First-principles data

Within LDA, B32 LiZn is found to have a lowest optical phonon frequency at Γ (imaginary shown as negative) of 176.9 cm-1. Within GGA-PBE, Cd3SeTe2 in Cm (uniaxial strain ε = -0.5% along [001]) is found to have a m_h* (harmonic average over directions) of 0.150 mₑ. MnO in Pmc21 was studied in r2SCAN0, where its calculated band gap equals 3.14 eV. Measurements on MnO (Fm-3m) find a band gap of 3.7 eV. In3Ga2P5 in R3m (-3% biaxial strain in the (0001) plane) was studied in GGA-PBEsol, where its volume equals 22.2 Å3/atom. NaInCl4 in R-3m was studied in RPBE, where its electron effective mass m* equals 0.54 mₑ. CaNi2O4 in I41/a (under biaxial strain of +3.6% in the (001) plane, other dimensions fixed) was studied in MACE-MPA-0 (machine-learned potential), where its energy difference ΔE with respect to the unstrained lattice equals 16.71 meV/atom and its ⟨σ_∥⟩ (tension positive) equals 6.075 GPa. N8Pb3Si3 in Pm was studied in PET-OMat-S (machine-learned potential) (remark: without LO-TO splitting), where its highest Γ-point phonon frequency equals 976 cm-1. Within GGA-PBEsol, CLa3Sc in Pm-3m is found to have a volume of 28.0 Å3/atom. Within GGA-PBEsol, CaHgOS in P63mc (biaxially strained by +0.8% in the (0001) plane) (remark: without LO-TO splitting) is found to have a highest Γ-point phonon frequency of 508 cm-1. Co2P in Fm-3m (constrained to the Ir2P lattice) was studied in GGA-PBEsol, where its D(E) averaged from about 0.2 eV below to about 0.2 eV above E_F equals 0.902 states/eV per atom, its mean Fermi speed equals 3.263 10⁵ m/s, its shear modulus (VRH average) equals 52.00 GPa, its VRH Young's modulus equals 119.0 GPa, its second-order elastic constant C11 equals 171.0 GPa and its second-order elastic constant C12 equals -2.01 GPa. wurtzite InP in P63mc (+0.8% uniaxial strain along [1-100]) was studied in GGA-PBE, where its energy difference ΔE with respect to the unstrained lattice equals 0.437 meV/atom and its stress along the uniaxial loading direction (positive for tension) equals 0.670 GPa. AuNiSn8 in C222 (biaxially strained by -1% in the (001) plane) was studied in optB88-vdW, where its D(E) averaged from about 0.2 eV below to about 0.2 eV above E_F equals 0.372 states/eV per atom.